Calculations on the reaction Ru(PhEt)(Et-chd) → Ru(PhEt)* + Et-chd* (Ru(PhEt)(Et-chd) = (1-ethyl-1,4-cyclohexadiene)(ethylbenzene)ruthenium) at a full inhibitor layer of (dimethylamino)trimethylsilane (bound by SiMe3(NMe2) → SiC5H14N* + ½ H2; 1.9 per nm²), less one molecule per cell, on clean (0001) surface of ruthenium (surface cell area 1.57 nm²) with optB88-vdW//r²SCAN+rVV10 (remark: not checked against measurements; the inhibitors move aside, over an unknown barrier) yield a reaction energy (from the separated reactants to the adsorbed products) of -1.82 eV.
With optB88-vdW//rev-vdW-DF2, we obtain for the reaction BHOC(CH3)(CHC(CH3)(O))* → acac* + BH* on Mo(110) (acac: acetylacetonate) (remark: not checked against measurements) a reaction energy (each species adsorbed separately) of -0.21 eV.